Computed values

underdense amorphous InGaZnO4 of density 5.53 g/cm³, Zn atom (bonded to 3 O at 1.88 to 2.00 Å), pristine, quenched model 5 / r2SCAN (remark: such values missed their lab check; a learned potential made the glass) / quadrupole coupling C_Q of ⁶⁷Zn 48.2 MHz / field-gradient asymmetry η 0.67